Computed values

1. an O vacancy in amorphous InGaZnO4, 168-atom sample no. 6, Fermi level at the conduction band minimum, against ½O2: r²SCAN (remark: a learned potential made the glass; not checked against measurements) formation energy of the most stable site plus percolation barrier for migration, charge +2 3.44 eV